First-principles data

| crystal | symmetry | system | method | change in volume [%] |
|---|---|---|---|---|
| wurtzite cadmium selenide | P6₃mc, #186 | at p = 1.5 GPa | PBEsol | -2.660 |
| delafossite copper indium oxide | R-3m, #166 | at p = 3 GPa | PBEsol | -2.384 |